First-principles data

formula & case & theory & remark & O K-edge XAS onset energy averaged over 16 sites (at a cross section of 0.25 Mb, broadened by 1 eV, aligned to the experimental ZnO peak) [eV] & min E_onset of the O K edge (16 sites, σ_abs = 0.25 Mb, broadening 1 eV, aligned to exp. ZnO peak) [eV] & upper end of the range of oxygen K-edge onsets across 16 sites (defined at 0.25 Mb, 1 eV spectral broadening, energy axis calibrated with the measured ZnO peak) [eV] & 1σ spread in the O K-edge onset energy across 16 sites [eV] & mean O K-edge absorption threshold energy over the 3 sites coordinated to 2 Ga and 2 Zn (defined at 0.25 Mb, 1 eV broadening, energy axis calibrated on the measured ZnO peak) [eV] & onset energy E_onset of the O K absorption edge at 0.25 Mb (average of the 5 sites with a first coordination shell of 1 In, 1 Ga and 1 Zn, 1 eV broadening, calibrated against the measured ZnO peak) [eV] \\
\hline
amorphous InGaZnO4 (cooled at 3 K/ps) & O atom (of those within 4 Å) whose 1s level changes most at an O vacancy (charge 0) & r2SCAN with a full core hole & such values missed their lab check; a learned potential made the glass; some sites include a lasting rearrangement of the glass & 531.93 & 531.04 & 533.02 & 0.56 & 532.58 & 531.57 \\